First-principles data

Calculations on a neutral Ge vacancy in Y2Co3Ge (space group No. 194) (supercell of 36 atoms) with r²SCAN yield a mean radial displacement of the defect's first coordination shell (positive outward) of -0.027 Å and a largest host-atom relaxation distance of 0.141 Å.
Calculations on a neutral Cl-on-Br antisite in WCl3Br (space group Immm) (30-atom cell) with r²SCAN+D3(BJ) yield a mean radial displacement of the defect's first coordination shell (positive outward) of -0.013 Å and a largest host-atom relaxation distance of 0.045 Å.
With r²SCAN, we obtain for a neutral Ga vacancy in ScGaN2 (space group R-3m) (28-atom cell) a mean radial displacement of the defect's first coordination shell (positive outward) of 0.142 Å and a largest host-atom relaxation distance of 0.148 Å.
With r²SCAN, we obtain for a neutral As-on-In antisite (site 4 of 4) in In4Al2P3As3 (space group P3m1) (48-atom cell) a mean radial displacement of the defect's first coordination shell (positive outward) of 0.010 Å and a largest host-atom relaxation distance of 0.076 Å.
Calculations on a neutral Ti-on-Mo antisite (next to 7 Nb and 1 Ti) in TiNb5Mo6 (space group Immm) (24-atom cell) with r²SCAN yield a mean radial displacement of the defect's first coordination shell (positive outward) of 0.040 Å and a largest host-atom relaxation distance of 0.052 Å.
Calculations on a neutral Mn-on-Ti antisite defect in Ti2MnFeRh2Al2 (space group No. 115) (supercell of 32 atoms) with PBEsol yield a mean radial displacement of the defect's first coordination shell (positive outward) of -0.038 Å and a largest host-atom relaxation distance of 0.079 Å.
With r²SCAN, we obtain for a neutral In vacancy (7-fold site) in Co3In7 (space group No. 229) (supercell of 40 atoms) a mean radial displacement of the defect's first coordination shell (positive outward) of -0.262 Å and a largest host-atom relaxation distance of 0.777 Å.
Calculations on a neutral Pd vacancy in WPd2 (space group No. 139) (supercell of 27 atoms) with r²SCAN yield a mean radial displacement of the defect's first coordination shell (positive outward) of -0.024 Å and a largest host-atom relaxation distance of 0.076 Å.
With r²SCAN, we obtain for a neutral Sc-on-Al antisite defect (next to 6 Al and 8 Sc) in Sc4IrAl3 (space group No. 47) (supercell of 32 atoms) a mean radial displacement of the defect's first coordination shell (positive outward) of -0.005 Å and a largest host-atom relaxation distance of 0.170 Å.
Calculations on a neutral Cd vacancy (site 3 of 3) in Cd3Se2Te (space group No. 43) (supercell of 24 atoms) with r²SCAN yield a mean radial displacement of the defect's first coordination shell (positive outward) of -0.148 Å and a largest host-atom relaxation distance of 0.195 Å.
Calculations on a neutral Sc vacancy in MgSc2In (space group No. 63) (supercell of 32 atoms) with r²SCAN yield a mean radial displacement of the defect's first coordination shell (positive outward) of -0.074 Å and a largest host-atom relaxation distance of 0.231 Å.
With r²SCAN, we obtain for a neutral W vacancy in WRu4Al3 (space group No. 139) (supercell of 32 atoms) a mean radial displacement of the defect's first coordination shell (positive outward) of -0.037 Å and a largest host-atom relaxation distance of 0.090 Å.
Calculations on a neutral Ir vacancy (next to 10 Ir and 2 V) in VIr8 (space group No. 139) (supercell of 27 atoms) with r²SCAN yield a mean radial displacement of the defect's first coordination shell (positive outward) of -0.002 Å and a largest host-atom relaxation distance of 0.058 Å.
With r²SCAN, we obtain for a neutral Sn-on-In antisite defect (site 2 of 4) in In9GaSn2 (space group No. 123) (supercell of 24 atoms) a mean radial displacement of the defect's first coordination shell (positive outward) of 0.002 Å and a largest host-atom relaxation distance of 0.016 Å.
With r²SCAN, we obtain for a neutral Ti vacancy in TiNi7 (space group No. 225) (supercell of 32 atoms) a mean radial displacement of the defect's first coordination shell (positive outward) of -0.057 Å and a largest host-atom relaxation distance of 0.057 Å.
With r²SCAN, we obtain for a neutral Sr vacancy (11-fold site) in Sr2PdGe2 (space group No. 12) (supercell of 30 atoms) a mean radial displacement of the defect's first coordination shell (positive outward) of 0.020 Å and a largest host-atom relaxation distance of 0.155 Å.
With r²SCAN+D3(BJ), we obtain for a neutral F vacancy (site 3 of 6) in BaBi2F12 (space group P-1) (30-atom cell) a mean radial displacement of the defect's first coordination shell (positive outward) of -0.050 Å and a largest host-atom relaxation distance of 0.298 Å.
Calculations on a neutral Sn-on-Nb antisite defect in Heusler NbNi2Sn (supercell of 32 atoms) with r²SCAN yield a mean radial displacement of the defect's first coordination shell (positive outward) of 0.000 Å and a largest host-atom relaxation distance of 0.058 Å.
With r²SCAN+rVV10, we obtain for a neutral H vacancy (site 2 of 3) in CoC6N6H8O2 (space group No. 12) (supercell of 46 atoms) a mean radial displacement of the defect's first coordination shell (positive outward) of 0.133 Å and a largest host-atom relaxation distance of 0.188 Å.
With r²SCAN+D3(BJ), we obtain for a neutral Se-on-W antisite defect (next to 6 S) in WMoSSe3 (space group No. 187) (supercell of 36 atoms) a mean radial displacement of the defect's first coordination shell (positive outward) of 0.133 Å and a largest host-atom relaxation distance of 0.184 Å.
With r²SCAN, we obtain for a neutral Ga vacancy (4-fold site) in Sc4Ga5Al (space group P4/m) (30-atom cell) a mean radial displacement of the defect's first coordination shell (positive outward) of -0.196 Å and a largest host-atom relaxation distance of 0.197 Å.
Calculations on a neutral Te vacancy in Y3AsTe2 (space group No. 164) (supercell of 54 atoms) with r²SCAN yield a mean radial displacement of the defect's first coordination shell (positive outward) of -0.207 Å and a largest host-atom relaxation distance of 0.349 Å.
Calculations on a neutral S vacancy (site 2 of 3) in Na5InS4 (space group No. 11) (supercell of 40 atoms) with r²SCAN yield a mean radial displacement of the defect's first coordination shell (positive outward) of 0.032 Å and a largest host-atom relaxation distance of 0.806 Å.
Calculations on a neutral Ni vacancy in Ir3NiSi2 (space group No. 115) (supercell of 24 atoms) with r²SCAN yield a mean radial displacement of the defect's first coordination shell (positive outward) of -0.009 Å and a largest host-atom relaxation distance of 0.009 Å.
With r²SCAN, we obtain for a neutral Ir vacancy in SrCa2Ir (space group No. 63) (supercell of 24 atoms) a mean radial displacement of the defect's first coordination shell (positive outward) of 0.111 Å and a largest host-atom relaxation distance of 0.167 Å.
With r²SCAN, we obtain for a neutral Sc vacancy in Y3ScIr4 (space group No. 123) (supercell of 32 atoms) a mean radial displacement of the defect's first coordination shell (positive outward) of -0.021 Å and a largest host-atom relaxation distance of 0.133 Å.
With r²SCAN, we obtain for a neutral O vacancy (next to 1 Ta) in Ba2LaCo2TaO8 (space group No. 123) (supercell of 28 atoms) a mean radial displacement of the defect's first coordination shell (positive outward) of 0.176 Å and a largest host-atom relaxation distance of 0.241 Å.
Calculations on a neutral Si-on-Ga antisite defect in Ca2Ir2GaSi (space group No. 99) (supercell of 24 atoms) with r²SCAN yield a mean radial displacement of the defect's first coordination shell (positive outward) of -0.027 Å and a largest host-atom relaxation distance of 0.028 Å.
Calculations on a neutral In-on-Ga antisite defect (site 3 of 3) in In3Ga3AsSb5 (space group No. 156) (supercell of 36 atoms) with r²SCAN yield a mean radial displacement of the defect's first coordination shell (positive outward) of 0.131 Å and a largest host-atom relaxation distance of 0.138 Å.
Calculations on a neutral C vacancy in Zr4C2SiSn (space group No. 187) (supercell of 32 atoms) with r²SCAN yield a mean radial displacement of the defect's first coordination shell (positive outward) of 0.067 Å and a largest host-atom relaxation distance of 0.073 Å.
With r²SCAN, we obtain for a neutral Ni-on-Mn antisite in Ac2MnNiO6 (space group C2/m) (40-atom cell) a mean radial displacement of the defect's first coordination shell (positive outward) of 0.011 Å and a largest host-atom relaxation distance of 0.021 Å.
With HSE06, we obtain for a neutral O vacancy in YSO (space group No. 64) (supercell of 36 atoms) a mean radial displacement of the defect's first coordination shell (positive outward) of 0.043 Å and a largest host-atom relaxation distance of 0.063 Å.